Simulation summary

Task: estimate the CCSD(T) embedded in RPA+ result for O migration by the interstitial mechanism in GaN (wurtzite, charge 0) (remark: this method missed its lab check).
Answer: migration barrier (within the (0 0 1) plane) 1.95 eV